non-crystalline In-Ga oxide of metal composition In:Ga = 2:1, O atom (bonded to 2 In and 2 Ga at 1.87 to 2.33 Å), melt-quench model no. 4, without defects
functional: LAK on r2SCAN geometries
remark: such values missed their lab check; a learned potential made the glass
NQCC C_Q for ¹⁷O: -2.55 MHz

amorphous In-Zn oxide (In:Zn = 1:3), O atom (bonded to 2 In and 2 Zn; 3.27 Å from the defect) at an O vacancy with one H 4.1 Å away (charge -1; as H on metal; the missing O was bonded to 1 In and 3 Zn; the metals nearest to the vacant site are In at 1.4 Å, Zn at 1.8 Å, Zn at 2.1 Å, Zn at 2.7 Å and Zn at 3.3 Å)
functional: HSE06 on r2SCAN geometries
remark: such values missed their lab check; a learned potential made the glass; it may ionize in a larger cell; metals trap two of the electrons, and in HSE06 such forms are almost never as stable as charge +1
NQCC C_Q for ¹⁷O: 2.79 MHz